Calculated properties

r²SCAN run on Zn3Mn2Ta4O16 (P1) finished: theoretical density = 7.44 g/cm^3, formation energy with respect to competing phases = 56 meV per atom, atomization energy per atom = 6.04 eV/atom
r²SCAN run on Ba2ZnTeO6 (No. 166) finished: theoretical density = 6.64 g/cm^3, formation energy with respect to competing phases = -41 meV per atom, atomization energy per atom = 4.69 eV/atom
r²SCAN run on CaTi2Bi2O (No. 123) finished: theoretical density = 7.07 g/cm^3, formation energy with respect to competing phases = 54 meV per atom, atomization energy per atom = 4.44 eV/atom, density of states at the Fermi level = 0.24 per eV per atom
r²SCAN run on YMn4Si2 (No. 65) finished: theoretical density = 5.56 g/cm^3, formation energy with respect to competing phases = 52 meV per atom, atomization energy per atom = 4.20 eV/atom, density of states at the Fermi level = 0.33 per eV per atom